First-principles data

With BEEF-vdW, we obtain for tetragonal scandium titanium platinum nitride Sc2TiPtN in P4/mmm, #123 (remark: doubtful: it includes the strain energy of another functional's geometry) a formation enthalpy of -1.18 eV/atom. Calculations on NiSi in Pmmn (+4.5% shear strain between [010] and [100]) with LDA yield a density of states within about 0.2 eV of the Fermi energy of 0.278 states/eV per atom, a ⟨vF⟩ of 5.826 10⁵ m/s, a strain energy of 9.388 meV atom⁻¹ and a tangential stress of 6.011 GPa. With vdW-DF-cx, we obtain for trigonal strontium zinc arsenide Sr2ZnAs2 in P3m1, #156 (remark: without LO-TO splitting) a highest optical phonon frequency at Γ of 192 cm-1. Calculations on monoclinic strontium gallium bismuth oxide Sr2GaBiO6 in C2/m, #12 with r2SCAN yield a minimum optical phonon frequency ω_min at the Γ point (imaginary modes negative) of 74.85 cm-1.